Simulation summary

| Formula | Symmetry | Case | Functional | Remark | ΔE<sub>sub</sub> [eV] |
|---|---|---|---|---|---|
| magnesium aluminate | No. 160 | N incorporated on the O sublattice (N<sub>O</sub>) (site 2 of 4), site fraction 1/16 | DFT (PBE) | - | 6.01 |
| Cu<sub>2</sub>Bi<sub>2</sub>Al<sub>2</sub>S<sub>3</sub>Cl<sub>8</sub> | No. 176 | Pb incorporated on the Bi sublattice (Pb<sub>Bi</sub>), site fraction 1/4 | PBE+D3(BJ) | - | -0.27 |
| ordered Ga<sub>0.625</sub>Al<sub>0.375</sub>Se | No. 156 | Cd incorporated on the Al sublattice (Cd<sub>Al</sub>) (site 2 of 3), site fraction 1/12 | r2SCAN+rVV10 | doubtful: it includes the strain energy of another functional's geometry | 1.33 |
| luzonite AlGa3As4 | P-43m | B substituting for Ga, 1 in 12 | DFT (PBEsol) | - | 1.42 |
| CoCuSi<sub>4</sub> | No. 166 | Ag incorporated on the Cu sublattice (Ag<sub>Cu</sub>), site fraction 1/4 | DFT (PBE) | - | 1.36 |
| Cu<sub>5</sub>ZnS<sub>4</sub>Te<sub>2</sub> | No. 156 | Sb incorporated on the Te sublattice (Sb<sub>Te</sub>) (5-fold site), site fraction 1/6 | PET-MAD-S 1.6 (machine-learned potential) | - | 0.40 |
| SrCaIr<sub>3</sub>O<sub>8</sub> | No. 160 | N incorporated on the O sublattice (N<sub>O</sub>) (site 3 of 4), site fraction 1/16 | DFT (PBEsol) | - | 2.90 |
| wurtzite AlAs | P63mc | Si substituting for As, 1 in 24 | DFT (r2SCAN) | - | 2.55 |
| rock-salt cesium iodide | - | Cl incorporated on the I sublattice (Cl<sub>I</sub>), site fraction 1/16 | SevenNet-l3i5 (machine-learned potential) | - | -0.59 |
| NbGeSb | P4/nmm | Bi substituting for Sb, 1 in 8 | DFT (PBEsol) | - | 0.71 |
| Ba2ZrSnO6 | P4/mmm | N substituting for O (next to 1 Sn and 1 Zr), 1 in 24 | SevenNet-0 (machine-learned potential) | - | 4.98 |
| PtSTe | No. 164 | Cl incorporated on the Te sublattice (Cl<sub>Te</sub>), site fraction 1/8 | rev-vdW-DF2 | - | -0.35 |
| ordered Hf<sub>0.25</sub>Ti<sub>0.75</sub>O<sub>2</sub> | No. 21 | P incorporated on the O sublattice (P<sub>O</sub>) (site 1 of 3), site fraction 1/24 | DFT (PBEsol) | - | 7.04 |
| SnGe<sub>4</sub>C | No. 156 | Ga incorporated on the Sn sublattice (Ga<sub>Sn</sub>), site fraction 1/4 | DFT (PBEsol) | - | -0.64 |
| FeAsS | P21/c | Se substituting for As, 1 in 12 | DFT (PBEsol) | - | 0.45 |
| Ga<sub>4</sub>PN<sub>3</sub> | No. 215 | S incorporated on the N sublattice (S<sub>N</sub>), site fraction 1/12 | PET-OMAD-S (machine-learned potential) | - | -0.52 |